Simulation summary

When ordered In₀.₇₅Ga₀.₂₅Sb (P4̄3m, No. 215) is calculated with GGA-PBEsol, the volume is 33.1 Å³/atom.
When CoPd3GeSi3 (Pm) is calculated with PET-OMat-S (machine-learned potential), the volume is 14.6 Å³/atom.